| crystal | system | theory | final length of the Zr-O bond formed in the reaction [angstrom] | final length of the H-O bond formed in the reaction [angstrom] |
|---|---|---|---|---|
| hydroxylated α-Al₂O₃(0001), with 15.3 bridging OH per nm² | reaction O-Zr(NMe2)3* + H2O → O-Zr(NMe2)2(OH)* + HNMe2 (co-reactant's ligand exchange; following O-H* + Zr(NMe2)4 → O-Zr(NMe2)3* + HNMe2; the grafted Zr is bonded to one O and two OH of the surface), in-plane supercell area of 1.37 nm² | r2SCAN+rVV10 | 1.97 | 0.96 |